Simulation summary

ZrPtGa [P-62c, #190], scandium on the zirconium site (ScZr), 1 of 12 replaced | r2SCAN | lattice parameter a: 7.164 Å | c: 7.097 Å | ⟨dNN⟩ (dopant site, 15-fold coordination): 3.114 Å | change in cell volume per atom: -0.121 %
MgCuP [F-43m, #216], neutral copper antisite on the magnesium site (CuMg), 24-atom simulation cell | DD-r2SCANH (remark: doubtful) | net spin magnetization integrated over the cell: 0.249 Bohr magnetons | maximum local spin moment: 0.025 Bohr magnetons
Ti4Mo2CoNi [I4/mmm, #139] | r2SCAN | crystal density: 7.200 g/cc | average distance from each atom to its closest neighbor: 2.647 Å | lattice parameter a: 4.361 Å | c: 12.15 Å | mean nearest-neighbour (NN) distance of nickel for a coordination number of 8: 2.637 Å | mean nearest-neighbour (NN) distance of cobalt for a coordination number of 8: 2.637 Å
beryllium dihydride (BeH2) [I-42d, #122], neutral beryllium monovacancy (VBe), Be-rich case, periodic cell with 48 atoms | r2SCAN+D4 (remark: doubtful: it includes the strain energy of another functional's geometry) | ΔEf: 2.51 eV
Ga5Al2P5As2 [Cm, #8], neutral phosphorus monovacancy (VP) (site 1 of 5), supercell size: 28 atoms, reference: pure elements | PBEsol | ΔEf: 3.27 eV
Ta4Ga2C [Pbam, #55] | PBEsol | mean density of states in a window of roughly ±0.4 eV centred on EF: 0.500 states/eV per atom | G_Hill: 115.9 GPa | Young's modulus E in the Hill approximation: 291.5 GPa | polycrystalline Poisson's ratio ν (Hill average): 0.258 | polycrystalline longitudinal sound velocity: 5.148 km/s | transverse wave speed cT in a polycrystalline solid: 2.940 km/s
BaZnAlSi2 [I-4m2, #119] | HSE06 | mean density of states in a window of roughly ±0.4 eV centred on EF: 0.315 states/eV per atom
SrScAs [P4/nmm, #129], neutral arsenic monovacancy (VAs), supercell size: 48 atoms, reference: pure elements | TM (remark: doubtful: it includes the strain energy of another functional's geometry) | ΔEf: 3.95 eV
Ba2CuO4 [I4/mmm, #139], (001) surface, film 12.8 angstroms in thickness | HSE06 (remark: doubtful) | workfunction: 3.54 eV
YGaN2 [P3m1], (11-20) surface, 5.3 Å film | rSCAN | conduction band minimum below the vacuum level: 2.57 eV
Sr2CuO2ClBr [I4mm, #107], (100) surface, film 9.8 angstroms in thickness | PBEsol | workfunction: 4.26 eV
Ca2RhGeSn [C2/m, #12], neutral germanium monovacancy (VGe), 30-atom simulation cell | PBEsol | mean density of states in a window of roughly ±0.4 eV centred on EF: 0.534 states/eV per atom
In3Te [Pnma, #62], (110) surface, film 8.8 angstroms in thickness | OFR2 (remark: doubtful) | mean density of states in a window of roughly ±0.2 eV centred on EF: 0.232 states/eV per atom
CrI3 [P-31m], neutral H interstitial, 24-atom cell | r2SCAN+D3(BJ) | calculated largest spacing between adjacent energy levels near the Fermi level: 0.871 eV | calculated occupied-unoccupied gap: 0.000 eV; vs measured: undoped CrI3 (phase not stated): optical gap = 1.3 eV (single crystal, 1.5 K, absorption edge, in saturating magnetic field, optical absorption)
V16SiC4 [C2/m, #12], neutral vanadium monovacancy (v(V)) (site 3 of 6), supercell size: 42 atoms, reference: pure elements | MACE-MPA-0 (machine-learned potential) | ΔEf: 1.77 eV
Ni3CuS8 [R-3, #148] | mBEEF | mean density of states in a window of roughly ±0.4 eV centred on EF: 0.625 states/eV per atom
Cu2ZrS3 [P2_1/m, #11], 2D sheet, 1 monolayer | rVV10 | ionization potential (IP): 5.45 eV
ordered Ga0.25Al0.75Sb [Cc, #9], silicon on the aluminum site (SiAl) (site 1 of 3), 1 of 12 replaced | HSE06 | calculated largest spacing between adjacent energy levels near the Fermi level: 1.023 eV | calculated occupied-unoccupied gap: 0.000 eV
Ba4CuAu2 [C2/m, #12] | PBEsol | mean density of states in a window of roughly ±0.4 eV centred on EF: 0.775 states/eV per atom | G_Hill: 9.86 GPa | Young's modulus E in the Hill approximation: 25.67 GPa | highest Gamma-point phonon wavenumber of the calculated cell: 160.2 cm^-1 | polycrystalline Poisson's ratio ν (Hill average): 0.301 | polycrystalline longitudinal sound velocity: 2.328 km/s
HfAuAl [P31m] | r2SCAN | mean density of states in a window of roughly ±0.4 eV centred on EF: 0.421 states/eV per atom
CaHfCu4Al2 [P-6m2, #187] | r2SCAN | mean density of states in a window of roughly ±0.4 eV centred on EF: 0.409 states/eV per atom
Hf2MoPtSi2 [Pmc2_1, #26], (010) surface, film 15.4 angstroms in thickness | r2SCAN | mean density of states in a window of roughly ±0.2 eV centred on EF: 0.707 states/eV per atom
ordered ZnSe0.6Te0.4 [R3m, #160], (11-20) surface, film 8.2 angstroms in thickness | SCAN+rVV10 (remark: doubtful: it includes the strain energy of another functional's geometry) | E_surf: 0.41 J/m^2
tantalum disilicide (TaSi2) [P3_112, #151], tungsten on the tantalum site (WTa), 1 of 9 replaced | vdW-DF3-opt1 (remark: doubtful: it includes the strain energy of another functional's geometry) | substitution energy: 0.63 eV
NbAu4, (0001) film, about 12 Å thick ({111} on the underlying cubic axes) | HSEsol | mean density of states in a window of roughly ±0.2 eV centred on EF: 0.377 states/eV per atom
ordered W0.4Mo0.6S2 [Cm, #8] | N12 | hole conductivity effective mass (directional harmonic mean): 0.728 m₀
CdI2-type silicon(IV) sulfide, selenium on the sulfur site (SeS), 1 of 36 replaced | vdW-DF-cx | calculated largest spacing between adjacent energy levels near the Fermi level: 1.286 eV | calculated occupied-unoccupied gap: 1.286 eV
InAlSe2 [R3m], (11-20) surface, 3.7 Å film | HSE06 | calculated minimum vertical band gap: 1.430 eV
CoPtNi6 [P-6m2, #187], neutral cobalt antisite on the nickel site (CoNi) (site 1 of 2), supercell size: 24 atoms, reference: pure elements | PBEsol | ΔEf: -0.10 eV
ordered SnS1.25Se0.25Te0.5 [Pm, #6] | N12 | mean density of states in a window of roughly ±0.4 eV centred on EF: 0.234 states/eV per atom
Ni6Ga8Al [R-3] | PBEsol | bulk elastic modulus: 143 GPa
NaCl-type plutonium antimonide, (001) surface, film 9.2 angstroms in thickness | r2SCAN | workfunction: 3.95 eV